Q: What does r2SCAN+rVV10 give for In2CrTe6 in P-3m1?
A: The largest site-resolved magnetic moment is 3.56 Bohr magnetons, the spontaneous magnetization is 0.16 T, the magnitude of the spin polarization at the Fermi level is 9 % and the energy advantage of parallel spin alignment over the best alternative arrangement is 16 meV per magnetic atom.

Q: What does diffusion Monte Carlo on cohesion (with LDA's fixed nodes, against r2SCAN) give for MgCa₂O₃ in P3̄m1?
A: The DMC correction to the cohesive energy is -0.18 eV/atom.

Task: estimate the r2SCAN+U result for HfMnLaO₅ in P2₁.
Answer: volume per atom 13.3 Å³/atom

Q: What does DFT (PBEsol) give for Y2ZrCo2 in P4/mbm?
A: The heat of formation is -0.16 eV/atom.

Experimentally, HfN (Fm-3m) has a work function of 3.7 eV.
Q: What does DFT (r2SCAN) give for HfN (101̄2) in P6₃/mmc?
A: The vacuum work function is 3.58 eV.

Task: estimate the r2SCAN+rVV10 result for ZrY₂GeTe₆ in Cm.
Answer: volume per atom 32.6 Å³/atom

Q: What does DFT (r2SCAN) give for YBa₃N₃ in C2/m?
A: The density is 4.67 g/cm^3, the decomposition energy (negative if stable) is 82 meV atom⁻¹, the cohesive energy Ec is 4.44 eV/atom and the electronic density of states at the Fermi level N(EF) is 0.44 per eV per atom.

Task: estimate the DFT (r2SCAN) result for MgBa₃O₄ in Pmmm.
Answer: volume per atom 18.6 Å³/atom